With r2SCAN+U, we obtain for Zn3CoFe8O16 (R3m) a ρ of 5.29 g/cm3 and an energy relative to competing phases of 3 meV per atom.
Calculations on Pr3Au5In (Pmn21) with DFT-r2SCAN yield a ρ of 11.82 g/cm3, an energy relative to competing phases of 13 meV per atom and a D(E_F) of 0.51 per eV per atom.
Calculations on SrCa(O2)2 (P4/mmm) with DFT-r2SCAN yield a ρ of 4.09 g/cm3, an energy relative to competing phases of 77 meV per atom and a cohesive energy E_c of 4.59 eV per atom.
Calculations on Pr2InGe2 (P4/mbm, #127) with DFT-r2SCAN yield a ρ of 7.08 g/cm3, an energy relative to competing phases of -28 meV per atom and a D(E_F) of 0.41 per eV per atom.
With r2SCAN+U, we obtain for NiSnTeO6 (P-31c) a ρ of 6.72 g/cm3 and an energy relative to competing phases of 40 meV per atom.
Calculations on CeCuAsN (P4/nmm, #129) with DFT-r2SCAN yield a ρ of 7.25 g/cm3, an energy relative to competing phases of -22 meV per atom, a cohesive energy E_c of 4.91 eV per atom and a D(E_F) of 0.45 per eV per atom.
With r2SCANh, we obtain for Na15Ba12RhAs16 (Cm, #8) a ρ of 4.47 g/cm3 and an energy relative to competing phases of 37 meV per atom.
With DFT-r2SCAN, we obtain for YZn3P3 (P63/mmc, #194) a ρ of 4.64 g/cm3, an energy relative to competing phases of -17 meV per atom and a cohesive energy E_c of 3.42 eV per atom.
With r2SCAN+rVV10, we obtain for Ga2Te3 (R-3c, #167) a ρ of 6.31 g/cm3, an energy relative to competing phases of 217 meV per atom, a cohesive energy E_c of 2.88 eV per atom and a D(E_F) of 0.08 per eV per atom. In the lab, Ga2Te3 (F-43m) shows a cohesive energy of 3.04 eV per atom (heats of formation). In the lab, Ga2Te3 (cubic, F-43m) shows a density of 5.57 g/cm³ (298 K).
Calculations on Ca8Mo15O29(TeO3) (P1, #1) with r2SCAN+U yield a ρ of 5.19 g/cm3 and an energy relative to competing phases of 93 meV per atom.
Calculations on YNiCu (Cmcm, #63) with DFT-r2SCAN yield a ρ of 7.00 g/cm3, an energy relative to competing phases of 22 meV per atom, a cohesive energy E_c of 4.50 eV per atom and a D(E_F) of 0.57 per eV per atom.
With DFT-r2SCAN, we obtain for La8Zn7GeC8 (Cm) a ρ of 5.94 g/cm3, an energy relative to competing phases of 19 meV per atom, a cohesive energy E_c of 4.83 eV per atom and a D(E_F) of 0.57 per eV per atom.
Calculations on Co4Ni3 (P63/m, #176) with DFT-r2SCAN yield a ρ of 9.22 g/cm3, an energy relative to competing phases of 30 meV per atom, a cohesive energy E_c of 4.69 eV per atom and a D(E_F) of 0.73 per eV per atom.
With r2SCAN+rVV10, we obtain for Sr2Bi2Se5 (Pnma, #62) a ρ of 6.21 g/cm3, an energy relative to competing phases of 35 meV per atom and a cohesive energy E_c of 3.77 eV per atom.
With DFT-r2SCAN, we obtain for ZrTi2N (Cmmm, #65) a ρ of 5.51 g/cm3, an energy relative to competing phases of -13 meV per atom, a cohesive energy E_c of 6.07 eV per atom and a D(E_F) of 0.37 per eV per atom.
Calculations on BaSrZnWO6 (F-43m, #216) with r2SCAN+rVV10 yield a ρ of 7.37 g/cm3, an energy relative to competing phases of 13 meV per atom and a cohesive energy E_c of 5.89 eV per atom.
Calculations on PdGeTe (Pca21) with DFT-r2SCAN yield a ρ of 8.02 g/cm3, an energy relative to competing phases of 25 meV per atom, a cohesive energy E_c of 3.72 eV per atom and a D(E_F) of 0.14 per eV per atom.
With r2SCANh, we obtain for Ag7Cd4NiGe4S16 (P1, #1) a ρ of 4.77 g/cm3 and an energy relative to competing phases of 16 meV per atom.
With DFT-r2SCAN, we obtain for hexagonal BaTiO3 a ρ of 5.86 g/cm3, an energy relative to competing phases of 8 meV per atom and a cohesive energy E_c of 6.44 eV per atom. Experiment gives it a density of 5.8 g/cm³ (hexagonal).
With r2SCAN+rVV10, we obtain for tetradymite-type Bi2Te2Se (R-3m, #166) a ρ of 7.56 g/cm3, an energy relative to competing phases of -12 meV per atom and a cohesive energy E_c of 2.91 eV per atom. In the lab, it shows a density of 8.08 g/cm³ (kawazulite, calculated from X-ray cell).
With r2SCAN+rVV10, we obtain for Ag2BeSnS4 (I-42m, #121) a ρ of 4.70 g/cm3, an energy relative to competing phases of 51 meV per atom and a cohesive energy E_c of 3.76 eV per atom.
Calculations on MnWO4 (P2/c, #13) with r2SCAN+U+rVV10 yield a ρ of 7.31 g/cm3 and an energy relative to competing phases of -100 meV per atom. In the lab, MnWO4 (P2/c) shows a density of 7.2 g/cm³ (monoclinic, 298 K).
Calculations on CdAl5 (P6/mmm, #191) with r2SCAN+rVV10 yield a ρ of 3.63 g/cm3, a cohesive energy E_c of 3.09 eV per atom and a D(E_F) of 0.395 per eV per atom.
With HSEsol, we obtain for Ag4PbZn7In4Te16 (I-4) a ρ of 5.97 g/cm3 and an energy relative to competing phases of 42 meV per atom.
Calculations on scheelite-type ThGeO4 with r2SCAN+rVV10 yield a ρ of 8.05 g/cm3, an energy relative to competing phases of 1 meV per atom and a cohesive energy E_c of 6.71 eV per atom. Measurements on it find a density of 8.05 g/cm³ (scheelite (α), X-ray density).
Calculations on Fe2Co2Ga (R-3m, #166) with DFT-r2SCAN yield a ρ of 8.49 g/cm3, an energy relative to competing phases of 46 meV per atom, a cohesive energy E_c of 4.50 eV per atom and a D(E_F) of 0.50 per eV per atom.
With DFT-r2SCAN, we obtain for Ir7WN16 (P1, #1) a ρ of 13.09 g/cm3, an energy relative to competing phases of 379 meV per atom and a cohesive energy E_c of 5.30 eV per atom.
With DFT-r2SCAN, we obtain for HoNiGa4 (Cmcm, #63) (no spin) a ρ of 8.38 g/cm3 and a D(E_F) of 0.291 per eV per atom.
Calculations on NaCl-type ZrP with r2SCAN+rVV10 yield a ρ of 5.52 g/cm3, a cohesive energy E_c of 6.29 eV per atom and a D(E_F) of 0.448 per eV per atom. As measured, ZrP (Fm-3m) has a density of 5.43 g/cm³ (α, X-ray).
Calculations on CaIrSi2 (Cmcm, #63) with DFT-r2SCAN yield a ρ of 6.55 g/cm3, an energy relative to competing phases of 19 meV per atom, a cohesive energy E_c of 5.44 eV per atom and a D(E_F) of 0.39 per eV per atom.
With DFT-r2SCAN, we obtain for naldrettite (Pd2Sb) a ρ of 10.53 g/cm3, an energy relative to competing phases of -2 meV per atom, a cohesive energy E_c of 4.03 eV per atom and a D(E_F) of 0.24 per eV per atom. Experimentally, Pd2Sb (Cmc21) has a density of 10.694 g/cm³ (naldrettite, calculated from X-ray cell).
Calculations on La3IrO7 (Cmcm, #63) with DFT-r2SCAN yield a ρ of 7.50 g/cm3, an energy relative to competing phases of -3 meV per atom and a cohesive energy E_c of 6.39 eV per atom.